* Cd4S3Se (R3m), Hg substituting for Cd (site 1 of 8), 1 in 24: r2SCAN substitutional energy 1.20 eV
* Sc4RuCo3 (P4/mmm), Lu substituting for Sc (next to 8 Co), 1 in 16: r2SCAN substitutional energy 0.31 eV
* BeHg3Se2Te2 (Pmm2), bromine replacing selenium (next to 4 Hg), on 1 of 8 sublattice sites: HSE06 (remark: doubtful: it includes the strain energy of another functional's geometry) substitutional energy 0.48 eV
* LiFeSn2O6 (C2/c), ruthenium replacing iron, on 1 of 4 sublattice sites: r2SCAN (remark: not the ground state) substitutional energy 2.37 eV
* Co7Ga (Fm-3m), lead replacing gallium, on 1 of 4 sublattice sites: MS-PBEl (remark: doubtful: it includes the strain energy of another functional's geometry) substitutional energy 2.64 eV
* stannite Cu2ZnSiTe4, lead replacing copper, on 1 of 8 sublattice sites: r2SCAN substitutional energy 1.80 eV
* rhombohedral Bi (R-3m), substitutional cadmium dopant, on 1 of 32 sublattice sites: r2SCAN+SOC (remark: doubtful: it includes the strain energy of another functional's geometry) substitutional energy 0.84 eV
* Ba6Ag5Ga (C2/m), Zn substituting for Ag (site 3 of 3), 1 in 10: r2SCAN substitutional energy 0.16 eV
* Y3WO7 (C2221), nitrogen replacing oxygen (site 2 of 5), on 1 of 28 sublattice sites: PBEsol substitutional energy 1.70 eV
* L12 AuCu3 (Pm-3m), Be substituting for Au, 1 in 8: r2SCAN substitutional energy 0.56 eV
* In4TeS3 (Pm), bismuth replacing tellurium, on 1 of 4 sublattice sites: PET-OMAD-S (machine-learned potential) (remark: doubtful: it relaxed to a cell whose proportions differ from the given one's by over 8%) substitutional energy 1.29 eV
* Al5Sb3Te3 (Pm), iodine replacing tellurium (2-fold site), on 1 of 9 sublattice sites: HSE06 (remark: doubtful: it includes the strain energy of another functional's geometry) substitutional energy 0.89 eV
* Sn3Si3CGe5 (Cm), phosphorus replacing germanium (site 1 of 5), on 1 of 15 sublattice sites: r2SCAN substitutional energy -0.02 eV
* K4MgCdSn2 (P-6m2), Ba substituting for K (next to 4 K, 3 Mg and 4 Sn), 1 in 16: MS1 (remark: doubtful: it includes the strain energy of another functional's geometry) substitutional energy -0.53 eV
* M'-GdTaO4, niobium replacing tantalum, on 1 of 4 sublattice sites: HSE06 (remark: doubtful: it includes the strain energy of another functional's geometry) substitutional energy 0.61 eV
* Al2Ge2O7 (P21/m), Si substituting for Ge (site 1 of 2), 1 in 8: PBEsol substitutional energy -3.14 eV
* Mg2Mo3O8 (P63mc), Sr substituting for Mo, 1 in 6: mBEEF (remark: doubtful: the reference from which the result counts may be unsound) substitutional energy 1.13 eV
* BaCu2O2 (I41/amd), mercury replacing copper, on 1 of 12 sublattice sites: AM05 (remark: doubtful: it includes the strain energy of another functional's geometry) substitutional energy 0.91 eV
* Pt3In2 (P63/mmc), Ge substituting for Pt, 1 in 24: r2SCAN+D3(BJ) (remark: doubtful: it includes the strain energy of another functional's geometry) substitutional energy 1.45 eV
* GeSe2 (I-42d), lead replacing germanium, on 1 of 10 sublattice sites: HSE06 (remark: doubtful: it includes the strain energy of another functional's geometry) substitutional energy 0.76 eV
* In5Al2N3As4 (R3m), magnesium replacing indium (site 5 of 5), on 1 of 15 sublattice sites: HSE06 substitutional energy -0.70 eV
* Sc2SbSe (P-6m2), Sn substituting for Sb, 1 in 12: r2SCAN+D3(BJ)-ATM substitutional energy 1.03 eV
* Ag2CO3 (P21/m), Pt substituting for Ag, 1 in 12: TPSS (remark: doubtful: it includes the strain energy of another functional's geometry) substitutional energy 1.28 eV
* fluorite-type CoSi2 (Fm-3m), Ni substituting for Si, 1 in 32: HSE06 substitutional energy 1.72 eV